DFT results

1. PdSi in Pnma, orthorhombic, Pd-rich by 0.2 at.%: r2SCAN + dilute-defect thermodynamics (remark: this method missed its lab check on diffusion in compounds; a lower path may exist) effective activation energy of Pd vacancy diffusion along the c axis at 300 °C (formation + migration) 3.91 eV, effective activation energy for diffusion along c via the Pd antisite-vacancy pair at 300 °C (formation + migration) 1.32 eV, effective activation energy for diffusion along c via the Si antisite-vacancy pair at 300 °C (formation + migration) 6.68 eV, effective E_a of diffusion by the divacancy mechanism at 300 °C, c direction, sum of formation and migration energies 2.43 eV